{"formula": "2H-TaS₂", "xc": "HSE", "smallest eigenvalue of the electron effective-mass tensor [m_e]": 1.7, "maximum electron effective mass m*e,max over all directions [m_e]": 22, "electron DOS mass mde [m_e]": 7.4, "electron effective density of states (Nc) at room temperature [per cm³]": 5.1e+20, "mh [m_e]": 1.6, "minimum hole effective mass over all directions [m_e]": 1.2}
{"formula": "AgHg2InSe4", "sg": "I-42m", "xc": "HSE06 with spin–orbit coupling", "smallest eigenvalue of the electron effective-mass tensor [m_e]": 0.045, "maximum electron effective mass m*e,max over all directions [m_e]": 0.049, "electron DOS mass mde [m_e]": 0.041, "electron effective density of states (Nc) at room temperature [per cm³]": 2.1e+17, "mh [m_e]": 0.73, "minimum hole effective mass over all directions [m_e]": 0.62}
{"formula": "chalcopyrite CdSnAs2", "sg": "I-42d", "lab value": "electron mass = 0.02 m_e (chalcopyrite, magnetic susceptibility), hole mass = 0.027 m_e (density-of-states, second valence band, transport)", "xc": "HSE06 with spin–orbit coupling", "smallest eigenvalue of the electron effective-mass tensor [m_e]": 0.024, "maximum electron effective mass m*e,max over all directions [m_e]": 0.031, "electron DOS mass mde [m_e]": 0.024, "electron effective density of states (Nc) at room temperature [per cm³]": 9.1e+16, "mh [m_e]": 0.34, "minimum hole effective mass over all directions [m_e]": 0.24}
{"formula": "monoclinic LiO₂", "sg": "P2₁/c, No. 14", "xc": "HSE", "smallest eigenvalue of the electron effective-mass tensor [m_e]": 1.8, "maximum electron effective mass m*e,max over all directions [m_e]": 4.2, "electron DOS mass mde [m_e]": 2.6, "electron effective density of states (Nc) at room temperature [per cm³]": 1e+20, "mh [m_e]": 4.3, "minimum hole effective mass over all directions [m_e]": 3.1}
{"formula": "TlSe-type InGaSe2", "sg": "I4/mcm", "xc": "HSE06 with spin–orbit coupling", "smallest eigenvalue of the electron effective-mass tensor [m_e]": 0.22, "maximum electron effective mass m*e,max over all directions [m_e]": 0.43, "electron DOS mass mde [m_e]": 0.34, "electron effective density of states (Nc) at room temperature [per cm³]": 5e+18, "mh [m_e]": 0.37, "minimum hole effective mass over all directions [m_e]": 0.26}
{"formula": "tetragonal Cu₉SbAs₂S₁₂", "sg": "I-42m, No. 121", "xc": "HSE06 with spin–orbit coupling", "smallest eigenvalue of the electron effective-mass tensor [m_e]": 0.41, "maximum electron effective mass m*e,max over all directions [m_e]": 1.1, "electron DOS mass mde [m_e]": 0.74, "electron effective density of states (Nc) at room temperature [per cm³]": 1.6e+19, "mh [m_e]": 0.69, "minimum hole effective mass over all directions [m_e]": 0.66}
{"formula": "orthorhombic Hg₂CdSe₂S", "sg": "Cmc2₁, No. 36", "xc": "HSE06 with spin–orbit coupling", "smallest eigenvalue of the electron effective-mass tensor [m_e]": 0.065, "maximum electron effective mass m*e,max over all directions [m_e]": 0.067, "electron DOS mass mde [m_e]": 0.060, "electron effective density of states (Nc) at room temperature [per cm³]": 3.7e+17, "mh [m_e]": 0.94, "minimum hole effective mass over all directions [m_e]": 0.80}
{"formula": "brezinaite (Cr3S4)", "sg": "C2/m", "xc": "HSE", "smallest eigenvalue of the electron effective-mass tensor [m_e]": 0.51, "electron DOS mass mde [m_e]": 2.0, "electron effective density of states (Nc) at room temperature [per cm³]": 7.1e+19, "mh [m_e]": 0.70, "minimum hole effective mass over all directions [m_e]": 0.41, "mh* in the heaviest direction [m_e]": 1.3}
{"formula": "monoclinic VMo₂S₄", "sg": "C2/m, No. 12", "xc": "HSE", "smallest eigenvalue of the electron effective-mass tensor [m_e]": 0.42, "maximum electron effective mass m*e,max over all directions [m_e]": 7.1, "electron DOS mass mde [m_e]": 2.2, "electron effective density of states (Nc) at room temperature [per cm³]": 8e+19, "mh [m_e]": 2.0, "minimum hole effective mass over all directions [m_e]": 1.2}
{"formula": "CuHg2GaSe4", "sg": "I-4", "xc": "HSE06 with spin–orbit coupling", "smallest eigenvalue of the electron effective-mass tensor [m_e]": 0.055, "maximum electron effective mass m*e,max over all directions [m_e]": 0.057, "electron DOS mass mde [m_e]": 0.049, "electron effective density of states (Nc) at room temperature [per cm³]": 2.7e+17, "mh [m_e]": 0.68, "minimum hole effective mass over all directions [m_e]": 0.66}
{"formula": "T′-La2PdO4", "sg": "I4/mmm", "xc": "HSE06 with spin–orbit coupling", "smallest eigenvalue of the electron effective-mass tensor [m_e]": 0.17, "electron DOS mass mde [m_e]": 1.1, "electron effective density of states (Nc) at room temperature [per cm³]": 2.7e+19, "mh [m_e]": 2.2, "minimum hole effective mass over all directions [m_e]": 1.5, "mh* (DOS) [m_e]": 12}
{"formula": "monoclinic MgV₄O₈", "sg": "Cm, No. 8", "xc": "HSE", "smallest eigenvalue of the electron effective-mass tensor [m_e]": 1.5, "electron DOS mass mde [m_e]": 2.4, "electron effective density of states (Nc) at room temperature [per cm³]": 9.6e+19, "mh [m_e]": 9.5, "minimum hole effective mass over all directions [m_e]": 6.4, "mh* in the heaviest direction [m_e]": 25}
{"formula": "monoclinic ordered GeTe₀.₅Se₀.₅", "sg": "Pm, No. 6", "xc": "HSE06 with spin–orbit coupling", "smallest eigenvalue of the electron effective-mass tensor [m_e]": 0.14, "maximum electron effective mass m*e,max over all directions [m_e]": 0.33, "electron DOS mass mde [m_e]": 0.29, "electron effective density of states (Nc) at room temperature [per cm³]": 3.9e+18, "mh [m_e]": 0.10, "minimum hole effective mass over all directions [m_e]": 0.081}
{"formula": "monoclinic V₃Se₄", "sg": "C2/m, No. 12", "xc": "HSE", "smallest eigenvalue of the electron effective-mass tensor [m_e]": 0.34, "maximum electron effective mass m*e,max over all directions [m_e]": 1.9, "electron DOS mass mde [m_e]": 1.3, "electron effective density of states (Nc) at room temperature [per cm³]": 3.9e+19}
{"formula": "monoclinic BiAsTe₃", "sg": "P2₁/m, No. 11", "xc": "HSE06 with spin–orbit coupling", "smallest eigenvalue of the electron effective-mass tensor [m_e]": 0.34, "maximum electron effective mass m*e,max over all directions [m_e]": 0.60, "electron DOS mass mde [m_e]": 0.95, "electron effective density of states (Nc) at room temperature [per cm³]": 2.3e+19, "mh [m_e]": 0.60, "minimum hole effective mass over all directions [m_e]": 0.40}
{"formula": "tetragonal CuIn₂AsSe₂", "sg": "I-4m2, No. 119", "xc": "HSE06 with spin–orbit coupling", "smallest eigenvalue of the electron effective-mass tensor [m_e]": 0.059, "maximum electron effective mass m*e,max over all directions [m_e]": 0.066, "electron DOS mass mde [m_e]": 0.056, "electron effective density of states (Nc) at room temperature [per cm³]": 3.3e+17, "mh [m_e]": 0.68, "minimum hole effective mass over all directions [m_e]": 0.66}